Computed values

1. alpha-Ga2O3, rhenium atom occupying a gallium lattice site: r2SCAN with HSE06 band edges (remark: spin-orbit coupling matters here, and is left out; less sure for a partly filled d or f shell; an unsure finite-size correction; the host's gap may be too narrow) (4+/3+) thermodynamic transition level above the valence band edge 1.41 eV, (4+/3+) thermodynamic transition level below the conduction band edge 3.23 eV
2. Dy2O3 (space group Ia-3, cubic), rhodium atom occupying a dysprosium lattice site, at the 8a Wyckoff position with 6 O nearest neighbours, average distance 2.28 Å: r2SCAN with HSE06 band edges (remark: less sure for a partly filled d or f shell; the host's gap may be too narrow) (-/2-) thermodynamic transition level above the valence band edge 4.11 eV, (-/2-) thermodynamic transition level below the conduction band edge 1.34 eV
3. alpha-Al2O3 (space group R-3c, rhombohedral), calcium atom occupying an aluminum lattice site complexed with a zinc atom occupying an aluminum lattice site, most stable configuration of each charge state: r2SCAN (remark: the pair may not be bound; its two charges lie on unlike sites or axes; not checked against measurements) (-/2-) thermodynamic transition level above the valence band edge 1.42 eV, pressure coefficient of ε(-1/-2) − EV 19 meV/GPa, linear pressure coefficient of E_CBM − ε(-1/-2) 30 meV/GPa
4. 4H-SiC, vanadium atom occupying a silicon lattice site complexed with a vacant carbon site, on the hexagonal site of C and the quasi-cubic site of Si, magnetic moment 0 μB at charge -1 and 1 μB at charge -2, metastable configuration at charge -1: HISS (remark: may be a broken-symmetry spin state; this method missed its lab check) (-/2-) thermodynamic transition level above the valence band edge 2.61 eV, (-/2-) thermodynamic transition level below the conduction band edge 1.07 eV
5. luzonite Ga3AlAs4 (space group P-43m), interstitial N, an ordered alloy: G0W0 from r2SCAN + r2SCAN relaxation energies (remark: a lower state may be missing; not converged with the cell's size; not checked against measurements) (0/-) thermodynamic transition level above the valence band edge 0.84 eV
6. Mg3CdTe4 (space group P-43m), B on Te's site, an ordered alloy: HSE06 (remark: spin-orbit coupling matters here, and is left out; the host's gap may be too narrow) (3+/2+) thermodynamic transition level above the valence band edge 0.59 eV, (3+/2+) thermodynamic transition level below the conduction band edge 2.16 eV, (2+/0) thermodynamic transition level above the valence band edge 0.82 eV, (2+/0) thermodynamic transition level below the conduction band edge 1.93 eV, (0/-) thermodynamic transition level above the valence band edge 1.33 eV, (0/-) thermodynamic transition level below the conduction band edge 1.42 eV
7. Si-I, aluminum substitutional complexed with a carbon interstitial defect, total magnetic moment 1 μB for q = 0 and 0 μB for q = -1, metastable configuration at q = 0: HSE06 (0/-) thermodynamic transition level above the valence band edge 0.65 eV, (0/-) thermodynamic transition level below the conduction band edge 0.49 eV
8. YAG (Y3Al5O12) (space group Ia-3d), Pb on Y's site: HSE06 (remark: spin-orbit coupling matters here, and is left out; a charge may not be stable; the host's gap may be too narrow; this method missed its lab check) (+/0) thermodynamic transition level above the valence band edge 2.63 eV, (+/0) thermodynamic transition level below the conduction band edge 3.65 eV, (0/-) thermodynamic transition level above the valence band edge 2.68 eV, (0/-) thermodynamic transition level below the conduction band edge 3.61 eV